Calculated properties

Formula  System  Method  Remark  Shortest O–Al bond length [angstrom]  Maximum O–Al bond length [angstrom]  r(O_surf–Zn_ads) [angstrom]
hydroxylated (0001) surface of α-Al2O3 with a bridging OH density of 15.3 nm⁻²  surface O atom (bonded to 2 Al, and to Zn of the adsorbate; level with the adsorbate-free surface's top heavy atom; one of 2 alike) beside the adsorbed product of the step O-H* + O-ZnEt* → (O)2Zn* + C2H6 (earlier: ZnEt2 binds at O-H and loses Et as C2H6), coverage 0.73 per nm²  r²SCAN+rVV10  the product may have lower forms  1.76  1.87  1.79